Relaxed structures from a DFT study of SiH4 adsorbed on Si-terminated C54-TiSi2(111) precovered with 3.7 N(CH3)2 per nm²

They can include metastable forms and reference structures, such as a clean host or a free molecule. Learned potentials proposed many of the starting structures, and made any amorphous part.

A slab (C10H34N5Si49Ti24), relaxed in rev-vdW-DF2 with the first 30 atoms held:
122
Lattice="11.8869 0 0 -3.2621 11.4608 0 0 0 25" pbc="T T F"
Si 0.07 2.651 6
Si 6.014 2.651 6
Si 2.945 6.471 6
Si 8.889 6.471 6
Si -0.123 10.292 6
Si 5.82 10.292 6
Si 3.042 1.896 6.934
Si 8.986 1.896 6.934
Si -0.026 5.716 6.934
Si 5.917 5.716 6.934
Si 2.849 9.536 6.934
Si 8.792 9.536 6.934
Ti 5.072 0.384 7.256
Ti 11.016 0.384 7.256
Ti 2.004 4.204 7.256
Ti 7.947 4.204 7.256
Ti -1.065 8.024 7.256
Ti 4.879 8.024 7.256
Ti -0.968 3.448 8.19
Ti 4.975 3.448 8.19
Ti 1.907 7.269 8.19
Ti 7.85 7.269 8.19
Ti -1.162 11.089 8.19
Ti 4.782 11.089 8.19
Si 1.062 1.936 8.512
Si 7.005 1.936 8.512
Si 3.937 5.757 8.512
Si 9.88 5.757 8.512
Si 0.868 9.577 8.512
Si 6.812 9.577 8.512
Si 0.937 5.027 9.448
Si 6.855 5.007 9.441
Si 3.792 8.834 9.442
Si 3.998 1.201 9.463
Si 9.938 1.209 9.462
Si -2.133 8.854 9.461
Si 2.939 3.447 9.725
Si 8.866 3.465 9.702
Si -0.141 7.279 9.749
Si 5.802 7.269 9.706
Si 2.738 11.086 9.719
Si 8.667 11.097 9.738
Si -0.052 2.694 10.564
Si 5.871 2.686 10.59
Si 2.832 6.519 10.585
Si 8.805 6.541 10.591
Si -0.222 10.343 10.569
Si 5.702 10.381 10.586
Ti 7.924 1.213 11.129
Ti -1.046 5.003 11.092
Ti 4.881 5 11.126
Ti 1.804 8.817 11.1
Ti 7.73 8.824 11.101
Ti 1.982 1.194 11.175
Ti 4.993 0.434 11.893
Ti 7.803 4.145 11.881
Ti 1.916 4.221 11.888
Ti 4.758 7.992 11.884
Ti 10.879 0.403 11.977
Ti -1.148 8.007 12.014
Si 3.94 2.73 12.25
Si 9.934 2.755 12.223
Si 0.965 6.542 12.227
Si 6.843 6.509 12.188
Si -2.247 10.335 12.165
Si 3.726 10.352 12.209
Si 9.175 6.036 12.924
Si 6.08 9.932 12.923
Si 0.101 10.222 12.935
Si 0.327 2.434 13.077
Si 6.204 2.576 13.203
Si 3.281 6.263 13.165
N 6.706 11.224 14.049
H 8.089 0.766 14.066
N -1.869 7.111 14.119
H -0.304 5.698 14.419
H 8.34 8.359 14.364
H 2.417 1.318 14.596
H 8.608 10.447 14.592
C 8.936 0.566 14.731
N 0.625 2.399 14.822
N 3.575 6.028 14.871
H 4.865 0.845 15.024
H 9.366 1.529 15.046
N 6.203 2.465 14.955
C -0.851 6.47 14.976
H 4.994 7.578 14.967
C 9.157 7.946 14.966
H 2.186 4.474 15.062
H 2.612 9.223 15.066
C 7.715 10.865 15.064
H 7.557 4.057 15.165
H 10.777 3.482 15.303
H -0.129 7.226 15.325
C 1.763 1.702 15.394
H -2.137 8.77 15.398
H 8.562 0.029 15.624
H 11.273 0.319 15.594
C 3.013 4.932 15.628
C 4.658 6.71 15.556
C 5.487 1.452 15.701
H 5.532 6.044 15.708
C -0.236 3.032 15.799
C 7.019 3.326 15.789
H 3.77 4.145 15.818
H 8.723 7.352 15.794
H 7.307 10.148 15.803
H -1.33 6.003 15.858
H 1.44 0.841 16.013
H 2.36 2.367 16.043
H 6.186 0.77 16.227
H 7.764 2.746 16.37
H 0.296 3.828 16.358
Si 2.049 9.198 16.444
H 4.829 1.902 16.471
H -0.603 2.302 16.549
H 6.397 3.883 16.518
H 0.791 10.003 16.502
H 2.625 5.278 16.607
H 4.33 7.067 16.552
H 1.74 7.798 16.857
H 3.033 9.773 17.41
